First-principles data

With PET-OMat-S (machine-learned potential), we obtain for Ti3Ni2Cu2Al in Pmm2 (remark: without LO-TO splitting) a highest-frequency Γ mode without LO–TO splitting of 303 cm^-1.
Calculations on Br1 Po1 Sb1 in #156 with PET-MAD-S 1.6+D3(BJ) (machine-learned potential) (remark: without LO-TO splitting) yield a highest-frequency Γ mode without LO–TO splitting of 170 cm^-1.